| Compound | Symmetry | System | Method | Remark | Result |
|---|---|---|---|---|---|
| InTaO4 | C2/m | W substituting for Ta, 1 in 6 | HSE06 | - | calculated widest DOS gap near the Fermi level E<sub>F</sub> 3.074 eV; calculated energy separation between the highest filled and lowest empty states 1.930 eV; cell spin magnetic moment 1 μ_B |
| Yb<sub>5</sub>Cu<sub>2</sub>Cd | I4/mcm | - | r2SCAN | doubtful: the average over energy may be far from the value at the Fermi level itself, and can even change the other way | density of states within about 0.4 eV of the Fermi energy 6.371 states/eV per atom |